Calculated properties

| Compound | Symmetry | System | Functional | Remark | Minimum Christoffel stiffness over all directions and polarizations (20% strain in compression) [GPa] |
|---|---|---|---|---|---|
| indium monoarsenide (InAs) | F4̄3m, cubic | under uniaxial compression along [111], all other stress components relaxed | r²SCAN | past the first instability in r2SCAN | -5.6 |